Simulation summary

formula & space group & case & theory & remark & γ$_{surf}$ [J m-2] \\
\hline
Pb1 Te2(213) & I4/mcm, #140 & - & r2SCAN+rVV10 & - & 0.4 \\
As2 Ca1 Ru2(001) & I4/mmm, #139 & - & r2SCAN+rVV10 & - & 0.9 \\
Cs3 S3 Sb1(110) & P2$_{1}$3, #198 & - & r2SCAN+rVV10 & - & 0.3 \\
KNa2YI6 & R3 & (10-17) surface & r2SCAN+rVV10 & perhaps lowered by a distortion & 0.2 \\
Be2SeS & R3m & (01-18) surface & DFT-r2SCAN & - & 0.6 \\
molybdenite (MoS$_{2}$) & P6$_{3}$/mmc, #194 & (0001) face & r2SCAN+rVV10 & - & 0.2 \\
Ba2 Mn1 O4(102) & Pnma, #62 & - & DFT-r2SCAN & - & 0.7 \\
Ba5V5O14 & P-3m1 & (01-11) surface & DFT-r2SCAN & may be polar & 0.9 \\